DFT results

wurtzite cadmium selenide, Ta replacing Cd | hybrid DFT (HSE06) (remark: further charges may be stable) | PL FWHM (300 K, electron capture, initial charge +3) 0.29 eV
olivine-type Mg2SiS4 (Pnma), Si on Mg's site, site 4a at 0 0 0 | r2SCAN with HSE06 band edges | PL FWHM (300 K, electron capture, initial charge +1) 0.48 eV
rhombohedral LaSb5O12 (#166), N replacing O, site multiplicity 18, Wyckoff letter h, frac. coords 0.13 0.87 0.72 | r2SCAN with HSE06 band edges | PL FWHM (300 K, electron capture, initial charge 0) 0.60 eV
orthorhombic CsErCdTe3 (#63), Cd-on-Er antisite | r2SCAN+rVV10 with HSE06 band edges (remark: further charges may be stable) | PL FWHM (300 K, electron capture, initial charge 0) 0.44 eV
tetragonal Zn3BeTe4 (#121), Al replacing Zn, 4d position, fractional coordinates 0, 0.5, 0.25 | r2SCAN+rVV10 with HSE06 band edges | photoluminescence linewidth at 300 K for recombination of a valence-band hole with the defect in charge state -1 0.42 eV
orthorhombic RbMoO3(IO3) (rubidium molybdenyl iodate) (#33), Ba replacing Rb | r2SCAN with HSE06 band edges (remark: further charges may be stable) | photoluminescence linewidth at 300 K for recombination of a valence-band hole with the defect in charge state 0 0.60 eV
orthorhombic Ba2MgBiSb (#36), C replacing Sb | r2SCAN+rVV10 with HSE06 band edges | photoluminescence linewidth at 300 K for recombination of a valence-band hole with the defect in charge state -1 0.28 eV
cubic Hf3GeO8 (#215), Sb replacing Ge | r2SCAN with HSE06 band edges (remark: further charges may be stable) | photoluminescence linewidth at 300 K for recombination of a valence-band hole with the defect in charge state -1 0.71 eV
two-layer pseudowollastonite (calcium metasilicate), N replacing O, site (0.11, 0.31, 0.75), multiplicity 8, Wyckoff letter f | r2SCAN with HSE06 band edges (remark: further charges may be stable) | PL FWHM (300 K, electron capture, initial charge 0) 0.80 eV
KNaLaNbO5 (P4/nmm), Mg on La's site | r2SCAN with HSE06 band edges (remark: further charges may be stable) | PL FWHM (300 K, electron capture, initial charge 0) 0.78 eV
MgCd3S4 (P-43m), V on Mg's site | r2SCAN+rVV10 with HSE06 band edges | photoluminescence linewidth at 300 K for recombination of a valence-band hole with the defect in charge state 0 0.38 eV
rhombohedral SbI3 (R-3), Zr on Sb's site | r2SCAN+rVV10 with HSE06 band edges | photoluminescence linewidth at 300 K for recombination of a valence-band hole with the defect in charge state 0 0.29 eV
orthorhombic SnGeO4 (#65), Al replacing Sn | r2SCAN with HSE06 band edges (remark: further charges may be stable) | PL FWHM (300 K, electron capture, initial charge 0) 0.69 eV
orthorhombic Sc2TeSe2 (#71), Se interstitial | r2SCAN+rVV10 with HSE06 band edges (remark: further charges may be stable) | photoluminescence linewidth at 300 K for recombination of a valence-band hole with the defect in charge state -1 0.41 eV
orthorhombic Bi4Se3S3 (#26), S-on-Bi antisite, Wyckoff position 2b at (0.5, 0.21, 0.65) | r2SCAN+rVV10 with HSE06 band edges (remark: further charges may be stable) | photoluminescence linewidth at 300 K for recombination of a valence-band hole with the defect in charge state -1 0.30 eV
chalcopyrite InAlAs2 (I-42d), As on Al's site | r2SCAN+rVV10 with HSE06 band edges | photoluminescence linewidth at 300 K for recombination of a valence-band hole with the defect in charge state 0 0.20 eV